Simulation summary

* Ge2SnSiO8 (space group Pmmm): PBE (remark: doubtful: it includes the strain energy of another functional's geometry) alloy formation enthalpy from the Pmmm parent compounds GeSiO₄ and GeSnO₄ 28.36 meV/atom